{"formula": "Si(100)-(2×1) slab fully H-capped at the dimers, one H per dimer atom", "case": "etch step H2O2(g) → H2O (near the surface, with no covalent bond to it) + O (on the site's own Si and its neighbour Si), with the surface's Si-Si parted (the first reaction of H2O2 near the Si-Si back bond of (*O)(*Si)(*SiH)SiH; O inserted in one of its back bonds), simulation cell with a 1.18 nm² cross-section parallel to the surface", "xc": "rev-vdW-DF2//r2SCAN+rVV10", "remark": "r2SCAN+rVV10 missed its lab check on barriers; another bond may react more easily", "ΔE‡ relative to the adsorbed state [eV]": 0.37, "energy of the TS referenced to the separated reactants [eV]": 0.07, "activation energy of the reverse reaction [eV]": 5.54, "overall barrier height, max(E_j − E_i) for state j after state i [eV]": 0.37}
{"formula": "amorphous SiO₂ with 4.1 OH/nm²", "case": "reaction O-H* + SiMe3(OMe) → O-SiMe2(OMe)* + CH4 (first ligand exchange), cell cross-section 1.45 nm² parallel to the surface", "xc": "r2SCAN+rVV10", "remark": "this method missed its lab check on barriers; a higher saddle may lie on the way; one patch of a glass that a learned potential made; the reference surface relaxed to a lower form", "transition-state energy relative to the adsorbed state [eV]": 1.80, "apparent barrier referenced to separated reactants [eV]": 0.78, "barrier for the back reaction of the adsorbed products [eV]": 2.68, "max(E_j − E_i) over all states i and later states j of the reaction path, including the desorbed state [eV]": 1.80}